{"formula": "W diffusion in bulk Ru", "xc": "DFT-r2SCAN", "remark": "this method missed its lab check", "relative stability of substitutional W (energy above the lowest-energy W state there) [eV]": 0.00, "energy difference between the substitutional W–vacancy pair on Ru sites and the most stable state of W there [eV]": 2.81}
{"formula": "W diffusion in bulk Ir", "xc": "RPBE", "remark": "the same calculation in r2SCAN missed its lab check", "relative stability of substitutional W (energy above the lowest-energy W state there) [eV]": 0.00, "energy difference between the substitutional W–vacancy pair on Ir sites and the most stable state of W there [eV]": 1.50}